Computed values

r²SCAN gives the Al1 B2 Bi1 O6 (001) surface (C2) (remark: with the H2O split) an E<sub>ads</sub>(H<sub>2</sub>O) on a metal or metalloid ion of -1.23 eV.
r²SCAN gives a (0 0 1)-oriented surface of triclinic Rb<sub>2</sub>MgWO<sub>2</sub>(PO<sub>4</sub>)<sub>2</sub> (P1, #1) (on: cation) (remark: with the H2O split) an E<sub>ads</sub>(H<sub>2</sub>O) on a metal or metalloid ion of -1.61 eV and a relative energy of adsorption ΔE<sub>ad</sub>(H<sub>2</sub>O) − ΔE<sub>ad</sub>(NH<sub>3</sub>) at a surface metal or metalloid ion of -0.28 eV.
r²SCAN+U with 0 eV on Fe predicts that the (100) surface of Bi2Fe4O9 (Pbam) (on: cation, u: Fe 0) (remark: with the H2O split) has an E<sub>ads</sub>(H<sub>2</sub>O) on a metal or metalloid ion of -1.06 eV and a relative energy of adsorption ΔE<sub>ad</sub>(H<sub>2</sub>O) − ΔE<sub>ad</sub>(NH<sub>3</sub>) at a surface metal or metalloid ion of -0.34 eV.
r²SCAN predicts that a (10-11)-oriented surface of trigonal SrAs<sub>2</sub>O<sub>6</sub> (P-31m, #162) has an E<sub>ads</sub>(H<sub>2</sub>O) on a metal or metalloid ion of -0.90 eV, an E<sub>ads</sub>(NH<sub>3</sub>) on a metal or metalloid ion of -0.86 eV and a relative energy of adsorption ΔE<sub>ad</sub>(H<sub>2</sub>O) − ΔE<sub>ad</sub>(NH<sub>3</sub>) at a surface metal or metalloid ion of -0.04 eV.
r²SCAN+U gives a (0 0 1)-oriented surface of orthorhombic Sr<sub>3</sub>Fe<sub>2</sub>O<sub>5</sub> (Immm, #71) (remark: with the H2O split) an E<sub>ads</sub>(H<sub>2</sub>O) on a metal or metalloid ion of -1.27 eV and a relative energy of adsorption ΔE<sub>ad</sub>(CO) − ΔE<sub>ad</sub>(H<sub>2</sub>O) at a surface metal or metalloid ion of 0.96 eV.
r²SCAN predicts that a (1 3 1)-oriented surface of monoclinic Ca<sub>5</sub>MgO<sub>6</sub> (C2/m, #12) (remark: with the H2O split) has an E<sub>ads</sub>(H<sub>2</sub>O) on a metal or metalloid ion of -1.25 eV and a relative energy of adsorption ΔE<sub>ad</sub>(H<sub>2</sub>O) − ΔE<sub>ad</sub>(NH<sub>3</sub>) at a surface metal or metalloid ion of -0.72 eV.
r²SCAN+U gives the (01-12) surface of alpha-Fe2O3 (R-3c) (remark: with the H2O split) an E<sub>ads</sub>(H<sub>2</sub>O) on a metal or metalloid ion of -1.10 eV and a relative energy of adsorption ΔE<sub>ad</sub>(CO) − ΔE<sub>ad</sub>(H<sub>2</sub>O) at a surface metal or metalloid ion of 0.69 eV.
r²SCAN+U gives the (100) surface of GdVO4 (I41/amd) an E<sub>ads</sub>(H<sub>2</sub>O) on a metal or metalloid ion of -0.83 eV, an E<sub>ads</sub>(CO) on a metal or metalloid ion of -0.36 eV and a relative energy of adsorption ΔE<sub>ad</sub>(CO) − ΔE<sub>ad</sub>(H<sub>2</sub>O) at a surface metal or metalloid ion of 0.47 eV.
r²SCAN predicts that the (110) surface of Gd2Ru2O7 (Fd-3m) (remark: with the H2O split) has an E<sub>ads</sub>(H<sub>2</sub>O) on a metal or metalloid ion of -1.68 eV and a relative energy of adsorption ΔE<sub>ad</sub>(H<sub>2</sub>O) − ΔE<sub>ad</sub>(NH<sub>3</sub>) at a surface metal or metalloid ion of -0.06 eV.